orthorhombic SrAg2In5 [Immm, No. 71], (010) facet, slab: large / r2SCAN / ΔE_OH* (r2SCAN): -1.51 eV / ΔE_OOH* (r2SCAN): 1.82 eV / E_ads(OH) − E_ads(OOH) (r2SCAN): -3.334 eV
ilmenite ZnSnO3, (0001) facet / the study of adsorption in HSE06+D4 (starting from r²SCAN's structures) / adsorption energy E_ads of OH calculated using HSE06 with the D4 dispersion correction: 2.32 eV
rhombohedral ordered ZnSe0.25S0.75 [R3m, No. 160] / r²SCAN+rVV10 / calculated density: 4.51 g/cm3 / energy relative to competing phases: 9 meV atom⁻¹ / atomisation energy per atom: 3.26 eV/atom
rhombohedral Ti2NbMo2 [R-3m, No. 166], (11-20) facet / r2SCAN / surface energy σ: 2.37 J/m2
hexagonal Zr2PSe2 [P63mc, No. 186] / vdW-DF-cx / calculated density: 5.62 g/cm3 / energy relative to competing phases: 6 meV atom⁻¹ / DOS(EF): 0.32 per eV per atom
orthorhombic Rh4Pt [Immm, No. 71] / r2SCAN / calculated density: 14.35 g/cm3 / energy relative to competing phases: 7 meV atom⁻¹ / atomisation energy per atom: 5.48 eV/atom / DOS(EF): 1.36 per eV per atom
tetragonal Ag4ZrSe4 [I-42m, No. 121] / HSEsol / calculated min. direct gap: 2.29 eV / calculated SOC-corrected band gap: 1.78 eV / calculated density: 6.12 g/cm3 / energy relative to competing phases: 20 meV atom⁻¹
BaPd3Bi2 [C2/m], (201) surface / r2SCAN / E_vac − EF: 2.40 eV
TaMn [Pm-3m] / PBEsol / calculated density: 14.14 g/cm3 / energy relative to competing phases: -46 meV atom⁻¹ / DOS(EF): 0.25 per eV per atom
monoclinic TlSmW2O8 [C2/m, No. 12] / r2SCAN / formation energy: -2.58 eV/atom
cubic LiB6 [Pm-3m, No. 221], (111) facet / r2SCAN / surface energy σ: 1.62 J/m2
tetragonal AgHg2GaSe4 [I-4, No. 82] / HSE06 / calculated min. direct gap: 0.51 eV
inverse perovskite Ca3TlN / r²SCANh / calculated E_gap: 0.00 eV
BaZnVF7 [P21/c] / r²SCAN+rVV10 / bulk modulus K: 73 GPa
hexagonal Li32TiTa31O64 [P-6m2, No. 187] / r2SCAN / V/N: 9.5 Å^3/atom
trigonal Cs2AuZn2 [P3m1, No. 156] / rev-vdW-DF2 / V/N: 40.0 Å^3/atom